TaTlCs2O4 [Imm2, no. 44] by r2SCAN (remark: has imaginary modes) → largest imaginary phonon frequency -41 cm^-1, frequency of the highest phonon mode 856 cm^-1
CuZn2F6 [P42/mnm] by r2SCAN (remark: has imaginary modes) → largest imaginary phonon frequency -31 cm^-1, frequency of the highest phonon mode 544 cm^-1
CaHfAs2O8 [C2/m, no. 12] by r2SCAN (remark: has imaginary modes) → largest imaginary phonon frequency -20 cm^-1, frequency of the highest phonon mode 966 cm^-1, highest Γ-point LO phonon wavenumber 963 cm^-1
Sb2P4O13 [C2/c, no. 15] by r2SCAN+rVV10 (remark: has imaginary modes) → largest imaginary phonon frequency -39 cm^-1, frequency of the highest phonon mode 1302 cm^-1, highest Γ-point LO phonon wavenumber 1298 cm^-1
kappa-AlF3 by r2SCAN (remark: has imaginary modes) → largest imaginary phonon frequency -58 cm^-1, frequency of the highest phonon mode 811 cm^-1, highest Γ-point LO phonon wavenumber 811 cm^-1
Ir4Sr7O19 [P-1, no. 2] by r2SCAN (remark: has imaginary modes) → largest imaginary phonon frequency -27 cm^-1, frequency of the highest phonon mode 781 cm^-1, highest Γ-point LO phonon wavenumber 777 cm^-1
WCaBO5 [C2/c, no. 15] by r2SCAN+U (remark: has imaginary modes) → largest imaginary phonon frequency -76 cm^-1, frequency of the highest phonon mode 998 cm^-1, highest Γ-point LO phonon wavenumber 977 cm^-1
hexagonal Na3Sb by r2SCAN+rVV10 (remark: has imaginary modes) → largest imaginary phonon frequency -17 cm^-1, frequency of the highest phonon mode 220 cm^-1, highest Γ-point LO phonon wavenumber 209 cm^-1
ScCu2YO4 [P-3m1, no. 164] by r2SCAN (remark: has imaginary modes) → largest imaginary phonon frequency -19 cm^-1, frequency of the highest phonon mode 737 cm^-1
RbScCr2O8 [P-3m1] by r2SCAN (remark: has imaginary modes) → largest imaginary phonon frequency -25 cm^-1, frequency of the highest phonon mode 1046 cm^-1, highest Γ-point LO phonon wavenumber 1045 cm^-1
antifluorite ReK2Cl6 [Fm-3m, no. 225] by r2SCAN+rVV10 (remark: has imaginary modes) → largest imaginary phonon frequency -26 cm^-1, frequency of the highest phonon mode 359 cm^-1
Nb2NdCsO7 [P4/mmm, no. 123] by r2SCAN (remark: has imaginary modes) → largest imaginary phonon frequency -164 cm^-1, frequency of the highest phonon mode 929 cm^-1
tavorite-type FeSO5H by r2SCAN+U (remark: has imaginary modes) → largest imaginary phonon frequency -157 cm^-1, frequency of the highest phonon mode 3702 cm^-1, highest Γ-point LO phonon wavenumber 3702 cm^-1
Sn2Ba2S5 [C2/m, no. 12] by r2SCAN+rVV10 (remark: has imaginary modes) → largest imaginary phonon frequency -198 cm^-1
Cu2GeF6 [P42/mnm, no. 136] by r2SCAN (remark: has imaginary modes) → largest imaginary phonon frequency -41 cm^-1
MoW11O36 [Pmmm, no. 47] by r2SCAN (remark: has imaginary modes) → largest imaginary phonon frequency -403 cm^-1, frequency of the highest phonon mode 1043 cm^-1